crystal	system	method	remark	lower bound on log10 of the ratio of uptake rates, Pt(111) to HfO$_{2}$, at 250 °C	upper limit of the common logarithm of the uptake rate on Pt(111) divided by that on HfO$_{2}$, 250 °C
bare Pt(111) vs. a-HfO$_{2}$ (6.7 OH/nm²)	initial uptake of MoO2Cl2 after the inhibitor butanethiol (100 Pa; a full layer wherever it stays), precursor supplied at 10 Pa	transition-state theory on r2SCAN+rVV10 (no better than guessing on published processes)	this method missed its lab check on sticking probabilities; first steps on ideal surfaces, not a film's selectivity; one patch of a glass that a learned potential made; the limits are for a further step that takes 1 s or no time; this approach missed its lab check on selectivity; uptake on Pt(111) is rough	-24.0	-10.1